Simulation summary

[r²SCAN+DMFT at 600 K, paramagnetic, with an assumed rate for phonons] cubic Cu3NaO4 (space group #223), double counting: following, bands: r2scan, kelvin: 600: electrical resistivity at 600 K from dynamical mean-field theory = 131 μΩ·cm
[anisotropic Eliashberg theory in r²SCAN] trigonal Ti5Al4CaN10 (space group #156), spin-orbit: if heavy: anisotropic Eliashberg Tc (r2SCAN, with any spin-orbit correction) = 18.7 K
[r2SCAN] monoclinic Pb2In4Hg2Mn (space group #10): calculated energy gap = 0.00 eV
[r²SCAN+U] WO2 (space group P21/c): density ρ = 9.97 g/cm^3, ΔE vs. competing phases = 153 meV per atom; vs measured: density = 11.05 g/cm³
[r2SCAN] cubic titanium dioxide (space group #225): formation enthalpy = -3.04 eV atom⁻¹; vs measured: TiO2 (phase not stated): formation enthalpy = -218 kcal/mol (291 K, crystalline)
[r2SCAN] tetragonal Hf2CN (space group #123): volume = 12.0 Å³/atom
[B3LYP, of the electrons alone, at long wavelengths] monoclinic SnTi3O8 (space group #6): birefringence = 0.375, refractive index n = 2.174
[r2SCAN] tetragonal CoZnSe2 (space group #115): volume = 22.0 Å³/atom
[HSE06 with spin-orbit coupling where it matters, averaged at 300 K, over all directions] tetragonal Al2MgGeSe2 (space group #119): average hole effective mass (HSE06) = 0.48 m_0
[r2SCAN] tetragonal SnOs2RuW3Ta2Ti (space group #129): volume = 15.9 Å³/atom
[r2SCAN] monoclinic SrIF5(021) surface (space group #8): surface energy = 0.44 J/m^2
[r2SCAN] MgZr2N3 (space group Immm), spin-orbit: if heavy: ρph(300 K) along the best-conducting direction (r2SCAN, SOC-corrected where applicable) = 19.11 μΩ·cm, r2SCAN electrical resistivity anisotropy ratio (max/min, including any SOC correction) = 1.53, electrical resistivity due to phonon scattering at 77 K in the Ziman approximation, using r2SCAN with any correction for spin-orbit interaction = 1.45 μΩ·cm, relative temperature coefficient of the electron-phonon resistivity, d(ln ρ)/dT, at room temperature = 0.460 % per K, electron Drude lifetime τD at room temperature from r2SCAN, with spin–orbit correction if any = 8.8 fs, plasma energy ħω_p calculated with r2SCAN, including any SOC shift = 5.06 eV
[r²SCAN+rVV10] monoclinic Na2SbAsSe4 (space group #5): G-modulus = 15 GPa, Young's modulus E = 37 GPa
[a photodiode's simulation (drift-diffusion, with HSE06's gap and AMSET on r²SCAN's bands)] orthorhombic Zn2BaSe3 (space group #31), wavelength: 355, thickness: 2000, diameter: 80, bias: 5, gap: HSE06, bands: semilocal: photodetector bandwidth = 4.71 GHz, QE at 355 nm = 100 %, bandwidth-efficiency product (BEP) = 4.71 GHz, J_sat = 330.6 A/cm²
[r2SCAN] BeGaBO4 (space group R-3), (10-11) surface: surface energy = 1.21 J/m^2
[r2SCAN] trigonal Sn20Al14La6Sb19 (space group #164): magnetization M = 0.00 μB/atom
[HSE06] trigonal CrSiS3 (space group #162): calculated energy gap = 2.27 eV
[r²SCAN's bands fitted to HSE06's (with spin-orbit coupling)] Sc4C3 (space group I-43d): HSE06+SOC band gap of the bands used = 1.01 eV
[r2SCAN] tetragonal scandium dodecaboride (space group #121): formation enthalpy = -0.23 eV atom⁻¹
[r2SCAN] tetragonal WTa (space group #129): magnetization M = 0.00 μB/atom
[r²SCAN+rVV10] tetragonal La5Sb38As5 (space group #123), non-spin-polarized: volume = 29.3 Å³/atom
[a learned potential, on a structure that the potential relaxed and DFT didn't] triclinic B2CO2F6 (space group #2): V_MLIP (MLIP-relaxed geometry, not DFT-relaxed) = 14.13 Å³/atom, formation energy from a machine-learning potential on its own relaxed structure without DFT relaxation = -2.597 eV atom⁻¹, MLP-predicted formation energy with respect to competing phases for a structure relaxed by the MLP only, without DFT = 9 meV per atom
[r²SCAN+rVV10] trigonal W4Bi3P3S8 (space group #143): volume = 23.0 Å³/atom
[AMSET (on r²SCAN's bands)] BaGe2PN5 (space group Pna21): electron mobility in the photodiode = 63.1 cm2/V·s, hole drift mobility in the photodiode = 7.6 cm2/V·s
[r2SCAN] cubic tin dioxide (space group #205): density ρ = 7.54 g/cm^3, ΔE vs. competing phases = 99 meV per atom, cohesive energy = 4.75 eV atom⁻¹; vs measured: SnO2 (rutile, P42/mnm): density = 6.85 g/cm³; SnO2 (tetragonal, P42/mnm): cohesive energy = 4.7372 eV per atom (0 K)
[Eliashberg theory (on r²SCAN's linear response, with PBEsol's spin-orbit correction)] cubic SnSc3N (space group #221), spin-orbit: if heavy: superconducting Tc within the isotropic approximation to Eliashberg theory = 0.0 K, anisotropic Eliashberg Tc (r2SCAN, with any spin-orbit correction) = 0.3 K, electron-phonon interaction constant λ = 0.34, r2SCAN logarithmically averaged phonon energy ħω_log, with the spin-orbit coupling correction if any = 24.7 meV, Sommerfeld coefficient γ (r2SCAN, SOC-corrected where applicable) = 8.83 mJ/(mol K²), r2SCAN λ⟨ω²⟩ with spin-orbit correction where applied = 307 meV²
[r2SCAN] monoclinic Os5Zr4Sc(510) surface (space group #12): surface energy = 2.67 J/m^2
[r²SCAN+rVV10] Hg2CdZnSe4 (space group I-42m): bulk elastic modulus = 57 GPa
[r²SCAN+U with independent particles and r²SCAN+U's gap] rhombohedral VFeO3 (space group #155): spread of the absorption onset energy E_onset between polarisations = 0.00 eV, ion-clamped dielectric constant within the independent-particle approximation (IPA) = 10.19, abs. coeff. (589 nm) = 13.20 per μm, maximum theoretical power conversion efficiency (PCE) of a solar absorber layer 30 nm thick = 2.0 %
[strained cells' stresses (r²SCAN)] trigonal ZnCuLaP2 (space group #156), temperature: 900, bands: hse06, carriers: electrons, doping: 19: input longitudinal modulus for the AMSET calculation = 144 GPa
[r2SCAN] wurtzite silicon carbide: density ρ = 3.22 g/cm^3, ΔE vs. competing phases = -290 meV per atom, cohesive energy = 6.43 eV atom⁻¹; vs measured: density = 3.2 g/cm³ (2H wurtzite, single crystal, X-ray density, X-ray diffraction); SiC (phase not stated): cohesive energy = 6.34 eV per atom (bulk 3D crystal)
[TASK] tetragonal PaYO4 (space group #141): calculated difference between the minimum direct gap and the fundamental gap with the TASK functional = 0.12 eV